DFT results

Crystal & Space group & Case & Functional & Remark & Result \\
\hline
TeO$_2$ & P$\bar{1}$ & ($\bar{1}$11) surface, O termination above O and TeO$_2$ & r2SCAN+rVV10 & - & tensile surface stress averaged over directions 0.8 N/m \\
LiNbO3-type ZnTiO3 & R3c & neutral O vacancy, O-rich & r²SCAN & - & unrelaxed formation energy 5.85 eV; change of net moment 0.0 μB \\
ordered Hf$_{0.5}$Zr$_{0.5}$O$_2$ & Pc & complex of gallium substituting for hafnium and lanthanum substituting for hafnium, compositionally ordered alloy & HSE06 & - & binding energy (positive if they attract) (Fermi level at mid-gap) 0.11 eV \\
Ca2InRhO6 & P21/c & (010) surface, ending in O over O and Ca, from the bulk band edges & r²SCAN & - & electron affinity 5.56 eV \\
ordered MgBr$_{0.5}$Cl$_{1.5}$ & R$\bar{3}$m & oxygen substituting for chlorine & HSE06 & - & transition level above valence band (+1/0) 1.48 eV; transition level below conduction band (+1/0) 5.04 eV; transition level above valence band (0/-1) 1.98 eV; transition level below conduction band (0/-1) 4.54 eV \\
BaPd2SbP & I4/mmm & (101) surface, ending in half a plane of Pd over Ba & r²SCAN & - & tensile surface stress averaged over directions 1.0 N/m \\
EuO(NO3) & Aem2 & - & r2SCAN+rVV10 & - & nearest neighbours (N–O) 1.19 Å; nearest neighbours (Eu–O) 2.28 Å \\
ordered GeTe$_{0.25}$Se$_{0.75}$ & Pmn2$_1$ & tellurium-site vacancy, growth conditions most conducive to defect formation & r2SCAN+rVV10 with HSE06 band edges & further charges may be stable; By its imaginary polar vibration the perfect crystal would distort at 0 K, and these numbers are for the undistorted form & formation energy with Fermi level in mid gap 1.26 eV \\